Crystal & System & Theory & Remark & Result \\
\hline
diffusion of the Ir vacancy along the Σ3 (112)[1-10] symmetric tilt grain boundary in CsCl-type IrAl & - & DFT (r2SCAN) & not checked against measurements & ΔE_seg (reference: same defect in bulk IrAl, negative = segregation favored) 0.17 eV \\
V adatom on a free-standing 1H-MoSe2 monolayer containing a single top-layer Se vacancy & - & RPBE on r2SCAN+rVV10 geometries & not checked against measurements; from below, a trap on the path costs more to leave & crossing barrier from the upper face to the lower face, with the landed adatom as initial state 2.49 eV; through-sheet diffusion barrier from below, starting at the landing site 0.55 eV \\
neutral Mo atom interacting with a neutral Os atom in vacuum & lowest state found, referenced to the free atoms & scalar-relativistic MP2 & not checked against measurements; lacks spin-orbit coupling, which matters here & interaction potential at an internuclear distance of 1.2 Å 76.94 eV; interaction potential at an internuclear distance of 1.3 Å 43.04 eV; interaction potential at an internuclear distance of 2 Å -2.556 eV \\
Cl2 + In(OH)2(AsH2)(H2O) → AsH2Cl + InCl(OH)2(H2O) (in water) & 1 M undissociated species in pure water, implicit solvent only & LC-ωPBE-D3(BJ)/SMD//B3LYP-D4 & checked against only a few measurements & reaction Gibbs energy ΔrG at 25 °C -265.0 kJ mol⁻¹ \\